Simulation summary

When an O atom (bonded to 1 In, 1 Ga and 1 Zn; 2.62 Å from the defect) at interstitial H (charge +1; as a hydroxyl; nearest metals In at 2.6 Å, In at 2.7 Å, Ga at 3.0 Å, Ga at 3.0 Å and Zn at 3.4 Å) in InGaZnO4 (amorphous) is calculated with r2SCAN meta-GGA (remark: such values missed their lab check; a learned potential made the glass), the C_Q (e²qQ/h) of ¹⁷O is 5.17 MHz and the quadrupolar asymmetry parameter η_Q is 0.04.